Calculated properties

At the HSE06 level, the C-F pair (C_O–F_O) in cubic In2O3 (charge 0, spin 1/2, about C1 symmetry, nucleus: In with 1 C at 2.11 Å and 4 O at 2.14 to 2.28 Å, 2.11 Å from the atom with the most spin) (remark: this charge is never the stable one; the isotropic part lacks core polarization) shows a principal ¹¹⁵In hyperfine value (smallest in size) of -230 MHz, a principal ¹¹⁵In hyperfine value (middle in size) of -258 MHz and a principal ¹¹⁵In hyperfine value (largest in size) of -261 MHz.
At the RPBE on rescaled rev-vdW-DF2 geometries level, inward diffusion of O at the stepped Rh(211) surface (the most weakly bound atom of an adsorbed layer of 9.9 O atoms/nm² (7 per cell), with the others left on the surface, from its most stable site up to 2.15 Å deep to that 2.15 to 4.3 Å deep) (remark: not checked against measurements; metastable, as a structure with another adatom moved lies lower; a whole plane shifted sideways, so it may depend on the slab's size; a lower route may have been missed; not the effective barrier, as the route passes a lower minimum that would trap the atom) shows an energy of the saddle point relative to the starting site (without zero-point energy) of 2.16 eV.
At the ωB97M-V//r²SCAN+rVV10 level, the ligand transfer F* + TaCl5 → Cl* + TaFCl4, which hands Cl to a top Al atom (originally bonded to 3 O and 3 F) on fluorine-passivated α-Al2O3(0001) with 15.3 fluorine atoms per nm² (in-plane supercell area: 1.37 nm2) (remark: not checked against measurements; a surface atom is also pulled from its site; the product has a lower form) shows a reaction energy (from the separated reactants to the separated products) of 2.42 eV and a desorption energy of the gaseous product of 0.80 eV.
At the r²SCAN-D4//ωB97X-D3(BJ) level, the gas-phase oxidative-addition pathway from Ir(CH2CHCH2)(CO)3 + CH4 to IrH(CH2CHCH2)(CH3)(CO)3 (remark: the same calculation in ωB97M-V missed its lab check on activation energies) shows an activation enthalpy at 298 K (from separated reactants, singlet path) of 158.6 kJ/mol.
According to RPBE//r²SCAN+rVV10, the ligand transfer F* + AlCl(CH3)2 → Cl* + AlF(CH3)2, which hands Cl to a top In atom (originally bonded to 6 F; already with 1 Cl in place of as many F) on (01-12) facet of InF3 (in-plane supercell area: 1.17 nm2) (remark: not checked against measurements; other bonds change too) has a reaction energy (from the most strongly bound state found to the separated products) of 1.33 eV.
At the r²SCAN on r²SCAN+rVV10 geometries level, a Br atom (in Br2Si; bonded to Si, and to Ir of the surface) of reacted SiBr4 (split into Br2Si (on Ir and O) and 2 × Br (on Ir)) on Ir(111), with a quarter layer of O in fcc hollows (2×2) (coverage 0.98 per nm²) (remark: other products may be lower) shows a Bader charge of Br (ground state) of -0.45 e, a Bader charge of Br (with the core hole, counting its charge) of 0.03 e and an adsorbate's gain of Bader electrons with the core hole (which overstates the charge transfer) of 0.75.
At the CCSD(T)//ωB97X-D3(BJ) level, the abstraction Al(CH3)3(g) + CF3(g) → Al(CH2)(CH3)2(g) + CHF3(g) (remark: the same calculation in ωB97M-V missed its lab check on activation energies) shows an activation enthalpy at 298 K (from separated reactants, doublet path) of 29.5 kJ/mol.
At the CCSD(T)//ωB97X-D3(BJ) level, the gas-phase dissociative electron attachment e⁻ + MgCp(SiH3) → MgCp⁻ + SiH3 (remark: not checked against measurements) shows a thermochemical threshold energy at 0 K of 1.70 eV.
According to r²SCAN with HSE06 band edges, a substitutional Bi impurity at the Al site in alpha-AlF3 in R-3c, no. 167 (dopant-favourable growth limit, (Δμ_Bi, Δμ_Al) = (0, -5.04) eV with respect to the elements) (remark: not checked against measurements) has a formation energy with Fermi level at valence band top (charge +1) of -0.28 eV, a formation energy with Fermi level at valence band top (charge 0) of 2.24 eV, a formation energy with Fermi level at valence band top (charge -1) of 11.43 eV and a formation energy with Fermi level in mid gap of 2.24 eV.
At the TASK level, a near-interface O interstitial at Al2O3 on GaN(0001) (2.2 Å into the GaN from interface 1, the Ga face, (0001), of GaN against Al2O3, bonded to 4 Ga at charge +2, bonded to 3 Ga at charge -2) (remark: one site in one model; not converged with the cell's size; the same calculation in HSE06 missed its lab check) shows an effective correlation energy U (charge -1) of -1.29 eV.
At the DD-PBE0 on HSE06 geometries level, the Pt-S pair (Pt_Si–S_Si) in Si (charge 0, spin 1, about C3v symmetry, nucleus: Si with 4 Si at 2.36 Å, 5.94 Å from the atom with the most spin, mean of 6 alike) (remark: the ground state is unsure; sensitive to the k-mesh) shows a net spin on the atom (in its Voronoi cell) of 0.036 electrons.
According to G0W0 from r²SCAN + r²SCAN relaxation energies, P in an interstitial position in ordered Mg0.25Zn0.75Se in P-43m, no. 215 (atomically ordered alloy) (remark: a lower state may be missing; the guest may have taken a host atom's site; a charge may not be stable; an unsure finite-size correction; the host's gap may be too narrow; not converged with the cell's size; not checked against measurements) has a transition level above valence band (+3/+1) of 0.43 eV.
At the r²SCAN+rVV10 level, m-phase ZrO2 (P21/c) containing magnesium at 6.25% and niobium at 12.5% of all cations (unstressed, disorder represented by a single Zr26Nb4Mg2O64 quasirandom cell) (remark: not checked against measurements) shows a shortest edge of the pseudocubic cell of 5.094 Å, a middle edge of the pseudocubic cell of 5.202 Å and a longest edge of the pseudocubic cell of 5.265 Å.
At the HSE06-D3(BJ)//r²SCAN+rVV10 level, the reaction O-H* + SiH3(NiPr2) → O-SiH3* + HNiPr2 (first ligand exchange) on GaN(0001) with a 3:1 OH:H2O termination of the top-layer Ga atoms (1.05 nm² simulation cell) (remark: r2SCAN+rVV10 missed its lab check on barriers; other bonds change too; the polar slab has an unscreened field) shows an activation barrier (largest rise from a minimum to a saddle) of 0.26 eV, a transition-state energy (relative to the separated reactants) of -0.32 eV, a reverse barrier (from the adsorbed products) of 0.76 eV and an overall barrier (largest rise from any state to a later one, desorption included) of 0.44 eV.
According to r2SCAN, diffusion of the pair of substitutional Cl and a vacancy on Si sites along the coincidence interface of Si-terminated CoSi2(111) with β-Si3N4(0001) (4:1 heterointerface supercell, azimuthal angle 0°, misfit strain of -1.2% and -1.2% accommodated in Si3N4) (remark: this method missed its lab check; an idealized interface; depends on the coverage, as the cell is narrow) has a segregation energy from the same defect in bulk CoSi2 (negative if bound) of -1.48 eV.
At the rev-vdW-DF2 level, the reaction Al(dmap)(CH3)2* → Al(CH3)2* + dmap* on Al/Cu-terminated θ-CuAl2(101) (dmap: 1-dimethylamino-2-propoxide) (remark: this method missed its lab check; DFT didn't follow the whole path) shows an activation barrier from the adsorbed reactant of 0.79 eV and an energy of the transition state relative to the gas-phase reactant of -0.68 eV.
According to PBE0-D3(BJ)/SMD//B3LYP-D4 with no outer waters, the aqueous ligand substitution [Sb(OH)6]⁻ + C2H5NO2 → [Sb(C2H4NO2)(OH)5]⁻ + H2O (ligand, in any protonation state: glycinate) (remark: not checked against measurements, and ωB97M-V/SMD's mean absolute error on binding constants is 9.3 log units) has a log10 of the equilibrium constant at 25 °C of -1.1.
At the HSE06 level, the Lu-Zr pair (Lu_Hf–Zr_Hf) in monoclinic HfO2 in P21/c, no. 14 (q = +1, S = 1, approximate C1 symmetry) shows a net spin on all the Hf atoms of -0.05 electrons, a net spin on all the Lu atoms of 0.01 electrons, a net spin on all the O atoms of 2.07 electrons and a net spin on all the Zr atoms of -0.02 electrons.
According to r2SCAN, a Ga atom (with a share of the trapped electrons; neighbours O at 1.86, 1.87 and 1.88 Å; nearest metal Ga at 2.51 Å; 1.58 Å from the defect) at an O vacancy (charge 0; the missing O was bonded to 2 Ga and 1 Zn; nearest metals Ga at 1.6 Å, Ga at 1.8 Å, Zn at 2.5 Å, Zn at 3.0 Å and Zn at 3.4 Å) in a-GaZnO (Ga:Zn = 1:5) (remark: not checked against measurements; a learned potential made the glass; with the core hole its sign may differ) has an initial-state Ga 1s binding-energy shift (relative to its element's mean in the defect-free film) of -0.04 eV and an initial-state Ga 1s binding-energy shift (relative to the same atom without the defect) of 0.17 eV.
According to HSE06, Zn replacing Si near the interface of an amorphous SiO2 layer on amorphous InGaZnO4 (at a depth of 2.3 Å in amorphous SiO2 from interface 1, 4-fold coordinated by O) (remark: one site in one model; this method missed its lab check) has an isotropic O-17 hyperfine coupling of the atom with the most spin (charge state +1) of -44.0 MHz.
At the r²SCAN+rVV10 level, the etch step *Zr + *OH + HF(g) + HF(g) → *Zr-F + HF(g) + H2O(g) (HF turning OH into H2O, with a second HF as the proton's relay) on hydroxylated monoclinic ZrO2(-111) carrying 2.3 on-top (terminal) OH, 2.3 bridging OH and 2.3 H2O per square nanometre (lateral cell size: 1.33 nm²) shows a highest occupied level of the slab (before the step, relative to vacuum) of -6.65 eV, a lowest unoccupied level of the slab (before the step, relative to vacuum) of -2.17 eV, a highest occupied level of the slab (after the step, with any gaseous product gone, relative to vacuum) of -6.77 eV and a lowest unoccupied level of the slab (after the step, with any gaseous product gone, relative to vacuum) of -2.30 eV.
At the HSE06 level, a near-interface H interstitial at HfO2 on GaAs(110) (0.0 Å into the GaAs from interface 2, the lower (110) face of GaAs against HfO2, bonded to 1 H at charge +1, bonded to 1 Hf at charge -1) (remark: one site in one model; the defect moves or rebonds away from this site; this method missed its lab check; includes rebonding) shows a mass-weighted displacement ΔQ between the charge states (+1/-1) of 13.2 amu^½ Å.
According to RPBE//rev-vdW-DF2, SiHI2 adsorbed on the PF3-precovered Si-terminated Mo3Si(110) surface (3.7 PF3/nm²) (periodic surface cell of 1.35 square nanometres) (remark: the same calculation in rev-vdW-DF2 missed its lab check on clean surfaces; the layer rearranges into a higher form than its reference, and a lower one may exist; an adsorbed state may be short-lived) has a formation energy (against HI(g), SiH4(g) and H2(g)) of -0.64 eV and a change in adsorption energy from the clean surface (positive if weaker) of 1.47 eV.
According to ωB97M-V/SMD//B3LYP-D4, the aqueous oxidation of the Si-H bond of Si(SiH3)2(OH)-H (a cluster model of silicon) by H2O2 with HF (3 further explicit waters, etchant at 1 mol/L, its parts already together, multistep oxidation) (remark: this method missed its lab check) has a Gibbs energy of the reactant complex relative to the separated reactants (25 °C) of 17.6 kJ/mol, a Gibbs energy of the intermediate relative to the separated reactants (adduct, 25 °C) of 67.6 kJ/mol, a Gibbs energy of the second transition state relative to the separated reactants (H-O forms, Si-H breaks, O-O breaks and 3 H transfers, 25 °C) of 115.3 kJ/mol and a Gibbs energy of the product complex relative to the separated reactants (25 °C) of -422.8 kJ/mol.